With HSE06, we obtain for RbLiNpTe3 (space group Cmcm) a theoretical smallest valence-to-conduction band separation at the same k-point of 1.47 eV.
With HSE06, we obtain for Rb2HgNp3O12 (space group C2/m) a theoretical smallest valence-to-conduction band separation at the same k-point of 2.74 eV.
Calculations on Li5Ca9(BO3)7F2 (space group P1) with HSE06 yield a theoretical smallest valence-to-conduction band separation at the same k-point of 6.02 eV and a theoretical electronic band gap Eg with SOC included of 6.02 eV.
With HSE06, we obtain for Cs2Sc2PaS6 (space group C2/m) a theoretical smallest valence-to-conduction band separation at the same k-point of 1.64 eV.
Calculations on Cs2Li2PaSe4 (space group C2/m) with HSE06 yield a theoretical smallest valence-to-conduction band separation at the same k-point of 2.22 eV.
Calculations on LaInSe2 (space group Amm2) with HSE06 yield a theoretical smallest valence-to-conduction band separation at the same k-point of 0.76 eV and a theoretical electronic band gap Eg with SOC included of 0.32 eV.
Calculations on Na2PmYS4 (space group P2/m) with HSE06 (remark: 4f levels left out) yield a theoretical smallest valence-to-conduction band separation at the same k-point of 3.15 eV.
With HSE06, we obtain for K3La3US8 (space group R-3m) a theoretical smallest valence-to-conduction band separation at the same k-point of 2.48 eV.
Calculations on K6SBr2Cl2 (space group C2/m) with r2SCAN+rVV10 yield a theoretical smallest valence-to-conduction band separation at the same k-point of 2.09 eV.
Calculations on Ba3Fe2HfO8 (space group P-3m1) with HSE06 yield a theoretical smallest valence-to-conduction band separation at the same k-point of 4.29 eV and a theoretical electronic band gap Eg with SOC included of 4.12 eV.
Calculations on Cs3Tl3CuBr8 (space group C2/m) with HSE06 yield a theoretical smallest valence-to-conduction band separation at the same k-point of 1.48 eV and a theoretical electronic band gap Eg with SOC included of 1.45 eV.
With HSE06, we obtain for Li4CrOsO6 (space group C2) a theoretical smallest valence-to-conduction band separation at the same k-point of 2.91 eV.
With HSE06, we obtain for C12H18N4O6 (space group P21/c) a theoretical smallest valence-to-conduction band separation at the same k-point of 3.38 eV and a theoretical electronic band gap Eg with SOC included of 3.38 eV.
With HSE06, we obtain for Rb2IClF6 (space group P1) a theoretical smallest valence-to-conduction band separation at the same k-point of 4.70 eV, a theoretical electronic band gap Eg with SOC included of 4.30 eV and a theoretical Eg^dir (with SOC) of 4.33 eV.
Calculations on HgZn2S3 (space group Fdd2) with HSE06 yield a theoretical smallest valence-to-conduction band separation at the same k-point of 2.11 eV, a theoretical electronic band gap Eg with SOC included of 2.09 eV and a theoretical Eg^dir (with SOC) of 2.09 eV.
With r2SCAN, we obtain for Ba3Ce2PuO9 (space group P-3m1) a theoretical smallest valence-to-conduction band separation at the same k-point of 0.58 eV and a theoretical electronic band gap Eg with SOC included of 0.66 eV.